Calculated properties

Within PET-OMat-S (machine-learned potential), tetragonal VNi6Si (P4/mmm) is found to have a second-order elastic constant C44 of 126.2 GPa and a Poisson's ratio ν_H in the Hill approximation of 0.304.